DFT results

BaBiO2I [Cmcm] / Slack's formula on r2SCAN's elastic constants / lattice thermal conductivity at 300 K by Slack's formula 1.7 W/(m K)
P5S [Imm2] / Slack's formula on r2SCAN's elastic constants / lattice thermal conductivity at 300 K by Slack's formula 3.3 W/(m K)
NaLuSi [F-43m] / Slack's formula on r2SCAN's elastic constants / lattice thermal conductivity at 300 K by Slack's formula 11.6 W/(m K)
CsZn2(BO3)F2 [R32] / Slack's formula on r2SCAN's elastic constants / lattice thermal conductivity at 300 K by Slack's formula 1.1 W/(m K)